Computed values

tetragonal CuGaS2 (110) with a hexagonal LaGa2 (0001) overlayer
functional: r²SCAN+rVV10
shortest interatomic distance across the interface: 2.80 Å
dipole-induced potential shift at the interface: -1.47 eV

I4/mcm Ta2Ni(110) on C2/m In2Ge2O7(010)
functional: r²SCAN+rVV10
shortest interatomic distance across the interface: 1.98 Å
dipole-induced potential shift at the interface: -0.42 eV

hexagonal LaSeF (10-12) with a hexagonal NdGa2 (10-11) overlayer
functional: r²SCAN+rVV10
shortest interatomic distance across the interface: 2.44 Å
dipole-induced potential shift at the interface: 1.10 eV

rhombohedral GeSb2Te4 (0001) with a monoclinic MoO2 (10-1) overlayer
functional: r²SCAN+rVV10
shortest interatomic distance across the interface: 3.14 Å
dipole-induced potential shift at the interface: 0.04 eV

orthorhombic Te2SO7 (110) with a cubic NiAl (110) overlayer
functional: r²SCAN+rVV10
shortest interatomic distance across the interface: 1.80 Å
dipole-induced potential shift at the interface: -0.92 eV

hexagonal Sr3GaN3 (0001) with a tetragonal TaO2 (100) overlayer
functional: r²SCAN+rVV10
shortest interatomic distance across the interface: 1.81 Å
dipole-induced potential shift at the interface: 2.20 eV

monoclinic HfZrO4 (001) [ferroelectric hafnia (100)] with a cubic ThN (100) overlayer
functional: r²SCAN+rVV10
shortest interatomic distance across the interface: 2.42 Å
dipole-induced potential shift at the interface: -1.62 eV

rhombohedral SrCN2 (01-12) with a tetragonal RuO2 (100) overlayer
functional: r²SCAN+rVV10
shortest interatomic distance across the interface: 2.07 Å
dipole-induced potential shift at the interface: 2.09 eV

orthorhombic ScAlN2 (010) [wurtzite (10-10)] with a tetragonal NbPd3 (112) overlayer
functional: r²SCAN+rVV10
shortest interatomic distance across the interface: 2.02 Å
dipole-induced potential shift at the interface: 2.75 eV

tetragonal Ag2BaGeS4 (110) with a cubic HoMg (110) overlayer
functional: r²SCAN+rVV10
shortest interatomic distance across the interface: 2.37 Å
dipole-induced potential shift at the interface: 0.26 eV

cubic Lu2O3 (100) with a rhombohedral Bi (01-12) overlayer
functional: r²SCAN+rVV10
shortest interatomic distance across the interface: 2.12 Å
dipole-induced potential shift at the interface: 1.63 eV

P63/mmc Ti3Al(10-10) on Pnma CuSbS2(001)
functional: r²SCAN+rVV10
shortest interatomic distance across the interface: 2.29 Å
dipole-induced potential shift at the interface: -1.42 eV

orthorhombic Zn2SnO4 (010) [spinel (110)] with a tetragonal Sr2Nb5O9 (001) overlayer
functional: r²SCAN+rVV10
shortest interatomic distance across the interface: 2.40 Å
dipole-induced potential shift at the interface: -2.94 eV

cubic SiC2N4 (100) with a cubic Fe (100) overlayer
functional: r²SCAN+rVV10
shortest interatomic distance across the interface: 1.89 Å
dipole-induced potential shift at the interface: -2.56 eV

monoclinic Al2O3 (100) with a hexagonal MoP (10-11) overlayer
functional: r²SCAN+rVV10
shortest interatomic distance across the interface: 2.44 Å
dipole-induced potential shift at the interface: 0.90 eV

cubic C (100) with a cubic LaN (100) overlayer
functional: r²SCAN+rVV10
shortest interatomic distance across the interface: 1.30 Å

P63/mmc Cd(0001) on Pm-3m CsBr(110)
functional: r²SCAN+rVV10
shortest interatomic distance across the interface: 3.06 Å
dipole-induced potential shift at the interface: 0.93 eV

P6/mmm BaAg5(0001) on P-3m1 SnS2(0001)
functional: r²SCAN+rVV10
shortest interatomic distance across the interface: 2.52 Å
dipole-induced potential shift at the interface: -3.10 eV

tetragonal CaHI (001) with a cubic Rh2P (100) overlayer
functional: r²SCAN+rVV10
shortest interatomic distance across the interface: 2.78 Å
dipole-induced potential shift at the interface: 0.79 eV

Fm-3m La(111) on P21/c Ba3P14(010)
functional: r²SCAN+rVV10
shortest interatomic distance across the interface: 2.72 Å
dipole-induced potential shift at the interface: -1.06 eV

cubic AlSb (110) with a TiSi2 (010) [Fddd] overlayer
functional: r²SCAN+rVV10
shortest interatomic distance across the interface: 2.44 Å
dipole-induced potential shift at the interface: 0.11 eV

monoclinic Nb2O5 (100) with a hexagonal ZrTe (10-11) overlayer
functional: r²SCAN+rVV10
shortest interatomic distance across the interface: 2.02 Å
dipole-induced potential shift at the interface: -1.74 eV

Pmmn Ag3Sn(100) on Fm-3m Mg2Sn(110)
functional: r²SCAN+rVV10
shortest interatomic distance across the interface: 2.74 Å
dipole-induced potential shift at the interface: 0.67 eV

P-3m1 HfTe2(0001) on Fm-3m NaH(100)
functional: r²SCAN+rVV10
shortest interatomic distance across the interface: 3.28 Å
dipole-induced potential shift at the interface: 0.43 eV